At the GGA-PBEsol level, the Σ85 (13 1 0)[001] symmetric tilt grain boundary in bcc W (remark: the same calculation in r2SCAN missed its lab check) shows a grain-boundary energy, γGB of 1.602 J/m^2. At the r²SCAN level, the Σ73 (830)[001] symmetric tilt grain boundary in fcc Ir (remark: this method missed its lab check) shows a grain-boundary energy, γGB of 1.876 J/m^2 and a boundary excess volume Vxs per unit area of 0.42 Å. At the GGA-PBEsol level, the asymmetric 35° intergranular boundary (7 -9 2 13)/(-5 -1 6 17) in Ru (hcp) (remark: not checked against measurements) shows a grain-boundary energy γGB of 2.34 J/m^2. At the RPBE level, the asymmetric 38.8° grain boundary (-8 -11 10)/(16 -5 -2) (Σ95) in fcc Rh (remark: not checked against measurements; a lower structure may exist) shows a grain-boundary energy γGB of 1.48 J/m^2. According to RPBE, the Σ9 (221)[1-10] symmetric tilt grain boundary in bcc Mo (remark: the same calculation in r2SCAN missed its lab check) has a grain-boundary energy, γGB of 2.015 J/m^2. At the GGA-PBEsol level, a Σ19 [1-10] symmetric tilt boundary on (331) planes in face-centered cubic Au (remark: the same calculation in r2SCAN missed its lab check) shows a grain-boundary energy, γGB of 0.448 J/m^2. At the r²SCAN level, the Σ37 (610)[001] symmetric tilt grain boundary in CsCl-type RuAl (remark: not checked against measurements) shows a grain-boundary energy γGB of 1.422 J/m^2 and a Vxs/A of 0.18 Å. At the r²SCAN level, the Σ85 (760)[001] symmetric tilt grain boundary in fcc Al (remark: this method missed its lab check) shows a grain-boundary energy γGB of 0.378 J/m^2 and a Vxs/A of 0.17 Å. At the HSE level, the Σ83 (735)[11-2] symmetric tilt grain boundary in diamond-cubic Si (remark: not checked against measurements) shows a grain-boundary energy, γGB of 0.867 J/m^2.